Formula & Case & Method & Remark & Result \\
\hline
thermal ALD of NiSi with consecutive Ni(CO)4, SiHCl3 and H2 exposures on Ni/Si-terminated NiSi(010), axis setting b < a < c & doses: 10 Pa for 2 s then 100 Pa for 10 s then 100 Pa for 10 s, with 5 s purges & a mean-field microkinetic model on RPBE//rev-vdW-DF2 (worse than guessing on published processes) & this model missed its lab check; growth from the precursor alone may be false; the model has no sink for the precursor's carbon, so any that stays limits growth; saturation is unsure, as dense layers rebuild the surface; no growth of NiSi; that may be false, as this functional puts deposition too far uphill; not yet steady & net Ni growth per cycle (100 °C) 0.077 atoms/nm²; net Si growth per cycle (100 °C) 0.038 atoms/nm²; net Ni growth per cycle (200 °C) 0.11 atoms/nm²; net Si growth per cycle (200 °C) 0.054 atoms/nm² \\
Ni on Ni(111) by thermal ALD, Ni(Me-amd)2/HCHO & doses: 10 Pa for 2 s then 100 Pa for 10 s, with 5 s purges, Me-amd: N,N'-dimethylacetamidinate & a mean-field microkinetic model on optB88-vdW//rev-vdW-DF2 (worse than guessing on published processes) & this model missed its lab check; the model has no sink for the precursor's carbon, so any that stays limits growth; no growth of Ni, with solid C favoured; that may be false, as this functional puts deposition too far uphill & net Ni growth per cycle (100 °C) 0.00 atoms/nm²; net Ni growth per cycle (200 °C) 0.00 atoms/nm² \\